Calculations on C<sub>8</sub>H<sub>8</sub>HgN<sub>4</sub>S<sub>2</sub> in Fdd2, orthorhombic with r2SCAN + SOC yield a hole-band spin splitting of 0.00 meV and a conduction-electron spin splitting of 0.00 meV.
Calculations on RbZnBr3 in Cmc21 with r2SCAN + SOC yield a hole-band spin splitting of 0.00 meV and a conduction-electron spin splitting of 0.00 meV.
With r2SCAN + SOC, we obtain for zircon-type HfSiO<sub>4</sub> a hole-band spin splitting of 0.00 meV, a linear spin-splitting coefficient for holes of 0.00 eV Å, a conduction-electron spin splitting of 0.00 meV and a SOC-induced spin-splitting parameter α (conduction band) of 0.00 eV Å.
With r2SCAN + SOC, we obtain for Sr<sub>2</sub>AsI in R-3m, rhombohedral a hole-band spin splitting of 0.00 meV, a linear spin-splitting coefficient for holes of 0.00 eV Å, a conduction-electron spin splitting of 0.00 meV and a SOC-induced spin-splitting parameter α (conduction band) of 0.00 eV Å.
With r2SCAN + SOC, we obtain for yttrium zinc arsenide (YZn<sub>3</sub>As<sub>3</sub>) in P6<sub>3</sub>/mmc, hexagonal a hole-band spin splitting of 0.00 meV, a linear spin-splitting coefficient for holes of 0.00 eV Å, a conduction-electron spin splitting of 0.00 meV and a SOC-induced spin-splitting parameter α (conduction band) of 0.00 eV Å.
With r2SCAN + SOC, we obtain for ScPoBr in Pmmn, orthorhombic a hole-band spin splitting of 0.00 meV, a linear spin-splitting coefficient for holes of 0.00 eV Å, a conduction-electron spin splitting of 0.00 meV and a SOC-induced spin-splitting parameter α (conduction band) of 0.00 eV Å.
With r2SCAN + SOC, we obtain for Cs<sub>4</sub>H<sub>2</sub>S in I-42d, tetragonal a hole-band spin splitting of 0.00 meV and a conduction-electron spin splitting of 0.00 meV.
Calculations on C<sub>9</sub>H<sub>24</sub>CoNP<sub>2</sub>S in P-1, triclinic with r2SCAN + SOC yield a hole-band spin splitting of 0.00 meV, a linear spin-splitting coefficient for holes of 0.00 eV Å, a conduction-electron spin splitting of 0.00 meV and a SOC-induced spin-splitting parameter α (conduction band) of 0.00 eV Å.
With r2SCAN + SOC, we obtain for potassium niobium tungsten oxide (KNbWO<sub>6</sub>) in Ima2, orthorhombic a hole-band spin splitting of 3 meV and a conduction-electron spin splitting of 180 meV.
With r2SCAN + SOC, we obtain for C<sub>34</sub>H<sub>28</sub>CaN<sub>2</sub>O<sub>8</sub>P<sub>2</sub> in C2, monoclinic a hole-band spin splitting of 0.00 meV and a conduction-electron spin splitting of 0.00 meV.
With r2SCAN + SOC, we obtain for BaSr2PbS4 in Imma a hole-band spin splitting of 0.00 meV, a linear spin-splitting coefficient for holes of 0.00 eV Å, a conduction-electron spin splitting of 0.00 meV and a SOC-induced spin-splitting parameter α (conduction band) of 0.00 eV Å.
With r2SCAN + SOC, we obtain for C<sub>11</sub>H<sub>18</sub>N<sub>4</sub>O<sub>2</sub>S<sub>2</sub> in P-1, triclinic a hole-band spin splitting of 0.00 meV, a linear spin-splitting coefficient for holes of 0.00 eV Å, a conduction-electron spin splitting of 0.00 meV and a SOC-induced spin-splitting parameter α (conduction band) of 0.00 eV Å.
Calculations on KRhP<sub>4</sub>O<sub>12</sub> in C2/m, monoclinic with r2SCAN + SOC yield a hole-band spin splitting of 0.00 meV, a linear spin-splitting coefficient for holes of 0.00 eV Å, a conduction-electron spin splitting of 0.00 meV and a SOC-induced spin-splitting parameter α (conduction band) of 0.00 eV Å.
With r2SCAN + SOC, we obtain for K<sub>2</sub>Pt(CN)<sub>4</sub>I<sub>2</sub> in P2<sub>1</sub>/c, monoclinic a hole-band spin splitting of 0.00 meV, a linear spin-splitting coefficient for holes of 0.00 eV Å, a conduction-electron spin splitting of 0.00 meV and a SOC-induced spin-splitting parameter α (conduction band) of 0.00 eV Å.
Calculations on Na2NiRh2S6 in C2/m with r2SCAN + SOC yield a hole-band spin splitting of 0.00 meV, a linear spin-splitting coefficient for holes of 0.00 eV Å, a conduction-electron spin splitting of 0.00 meV and a SOC-induced spin-splitting parameter α (conduction band) of 0.00 eV Å.
Calculations on Ag<sub>3</sub>(PF<sub>6</sub>)F<sub>2</sub> in C222, orthorhombic with r2SCAN + SOC yield a hole-band spin splitting of 23 meV, a linear spin-splitting coefficient for holes of 0.12 eV Å and a conduction-electron spin splitting of 0.00 meV.